Calculated properties

At the v2-sregTM level, Ti₄MnAu₃ in P4/mmm, #123 shows a density of electronic states g(E) within roughly 0.2 eV on either side of the Fermi level of 0.748 states/eV per atom, a near-EF spin polarization of 10.50 % and a maximum local spin moment of 0.661 μ_B.
At the DFT (PBEsol) level, BaPr₂Sc₂O₇ in I4/mmm, #139 shows a density of electronic states g(E) within roughly 0.4 eV on either side of the Fermi level of 0.943 states/eV per atom, a near-EF spin polarization of 99.94 % and a maximum local spin moment of 1.887 μ_B.